Calculated properties

CsK2Sc9Te12 in C2/m | r2SCAN+rVV10 | G: 25 GPa | elastic modulus: 63 GPa
CoNi₂H in P3̄m1 | DFT (r2SCAN) | G: 81 GPa | elastic modulus: 215 GPa